With RPBE ΔSCF on r²SCAN+rVV10 geometries, we obtain for an O atom (in Cl2MoO; bonded to Mo, and to Si and Ti of the surface) of reacted MoOCl4 (split into Cl2Mo (on Si and Ti), O (on Si and Ti) and 2 × Cl (on Ti)) on bare (001) surface of C54-TiSi₂ (coverage = 0.64/nm2) (remark: not checked against measurements; the thin slab distorts; the surface is metastable, as it has a lower form; other products may be lower) an O 1s BE shift (after adding the work function of the surface without adsorbates, reference: O attached to Mo in MoOCl₄ vapor) of -5.03 eV.

Calculations on GaAs (F-43m) with Cl on 3.12% of the As sites (6.9×10²⁰ cm⁻³) (periodic array of neutral dopants, at the undoped r2SCAN lattice, site symmetry mm2, no spin-orbit coupling) with HSE06 on r²SCAN geometries (remark: not checked against measurements) yield a doping-induced valence band edge shift (aligned at the host cores) of -0.058 eV, a spectral weight retained by the valence band edge of 88 %, a fraction of the valence band edge state on chlorine of 0.9 %, a ΔEC on doping (host-core aligned) of 0.058 eV, a spectral weight retained by the conduction band edge of 79 % and a CBM weight on Cl of 0.1 %.

Calculations on the first transition state in the aqueous cleavage of the Si-B bond of SiH2(OH)-BH3⁻ (a cluster model of boron-doped silicon) by HF with H3O⁺ (3 further explicit waters, etchant at 1 mol/L, its parts already together, direct path with no adduct; at this point: H transfer) with B3LYP-D4/C-PCM yield a length of the Si–B bond to the leaving group of 1.999 Å and an absolute value of the imaginary frequency of 376 1/cm.

Calculations on the reaction O-Si(OEt)3* + O → O-Si(OEt)2(OCHMe)* + OH (hydrogen abstraction by a radical; following O-H* + Si(OEt)4 → O-Si(OEt)3* + EtOH; the grafted Si is bonded to one O of the surface) on α-cristobalite SiO2(101) with 4.9 single silanols per nm² (1.63 nm² cell) with rev-vdW-DF2//r²SCAN+rVV10 (remark: not checked against measurements; no saddle was found) yield an overall barrier for reaction and desorption, taken as the largest uphill energy difference from any earlier to any later state of 0.22 eV.

Calculations on Ir growth on Ir(111) by thermal ALD, half-cycle A: Ir(CH₂CHCH₂)₃, half-cycle B: CH₃OH (doses: 10 Pa for 2 s then 100 Pa for 10 s, with 5 s purges) with a mean-field microkinetic model on r²SCAN+rVV10//rev-vdW-DF2 (worse than guessing on published processes) (remark: this model missed its lab check; the precursor already loosens a ligand as it lands; the model has no sink for the precursor's carbon, so any that stays limits growth; no growth of Ir, with solid C favoured; that may be false, as this functional puts deposition too far uphill) yield a net growth per cycle (GPC) of Ir at 200 °C of 0.0077 atoms/nm².

Calculations on a complex of a substitutional oxygen dopant and a lattice vacancy (OC–VC) in cubic diamond (C) (ground-state configuration in each charge state) with DD-r²SCAN yield a trap level Et − Ev (+/0) of 1.88 eV, a pressure coefficient of the (+1/0) charge transition level with respect to the valence band edge of -3 meV/GPa and a linear pressure coefficient of E_CBM − ε(+1/0) of 8 meV/GPa.

With ωB97M-V/SMD//B3LYP-D4, we obtain for the aqueous oxidation of the Si-Si bond of SiH(NH2)2-SiH3 (a cluster model of silicon-rich nitride) by H2O2 (3 extra explicit H2O, [etchant] = 1 M, multistep oxidation pathway) (remark: this method missed its lab check) a ΔE_elec of the reactant complex vs. separated reactants of -40.0 kJ mol⁻¹, a relative electronic energy of the adduct intermediate (separated reactants set to zero) of -76.9 kJ mol⁻¹, an electronic energy of the second transition state relative to the separated reactants, Si-O forms, Si-Si breaks, O-O breaks and H transfer of -38.7 kJ mol⁻¹ and an electronic energy of the exit-channel complex relative to the separated-reactant asymptote of -629.3 kJ mol⁻¹.

With r2SCAN, we obtain for the (111) surface of SrO in Fm-3m (17.9 Å slab, with a stepped cut in a cell of 7.30 × 7.30 Å at 60°, on one of the slab's two faces, for the Sr atom 2.16 Å below the outermost atom) (remark: may depend on the slab's thickness) a net Bader charge of 1.57 e and a nearest Sr–O separation of 2.469 Å.

Calculations on an isolated Al adatom on strained W(110) (in-plane εxx = εyy = −1.5%) with r²SCAN+rVV10 yield a nearest-neighbour distance to W at the preferred adsorption site of 2.55 Å, an elevation above the unadsorbed surface's outermost atom at the energetically lowest site of 1.96 Å, a Bader charge at the most stable site of 0.86 e and a magnitude of the adatom's Hirshfeld magnetic moment (spin only) at the lowest-energy site of 0.00 μB.

With HSE06 (relaxed in HSE06) + transition-state theory with r²SCAN prefactors, we obtain for interstitial H in amorphous In-Ga-Zn oxide (In:Ga:Zn = 5:1:3) (168-atom sample no. 2) (remark: a learned potential made the glass; the activation energy is too high, to judge by measurements) a log10 diffusion coefficient (cm²/s) of the defect with charge +1 at T = 100 °C of -21.6.

With r²SCAN+rVV10, we obtain for Ga-substituted Pbca Hf₀.₅Zr₀.₅O₂ (antipolar orthorhombic), Ga/(all cations) = 12.5%, compensating O vacancy site fraction = 3.12% (polar-phase (001) in-plane lattice, ε∥ = 0%, this phase in its lowest-energy epitaxial orientation, single quasirandom Hf₁₄Zr₁₄Ga₄O₆₂ supercell) (remark: not checked against measurements) a ΔE relative to the polar Pca2_1 film of 20.0 meV per formula unit.

With HISS, we obtain for a complex of a substitutional aluminum dopant and a substitutional indium dopant (AlGe–InGe) in diamond-cubic Ge (total spin moment of 0 μB in the 0 charge state and 1 μB in the -1 charge state) (remark: the pair isn't bound at some charges; such values missed their lab check) a 0 K emission peak width (FWHM) for capture of a CBM electron by the 0 charge state of 0.17 eV.